Compound, Symmetry, System, Method, Remark, Isotropic ¹⁷O hyperfine coupling a [MHz], Axial ¹⁷O hyperfine coupling b (A∥ = a + 2b) [MHz], Quadrupole coupling eQVzz/h of ¹⁷O [MHz], Net spin on the atom (in its Voronoi cell) [electrons]
monoclinic HfO2, "P2_1/c, #14", "aluminum-fluorine pair (Al_Hf–F_i), charge -1, spin 1/2, about C1 symmetry, nucleus: O with 1 O at 2.07 Å and 3 Hf at 2.08 to 2.16 Å, 2.07 Å from the atom with the most spin", PBEsol on HSE06 geometries, this charge is never the stable one, -34.7, -57.8, -3.96, 0.358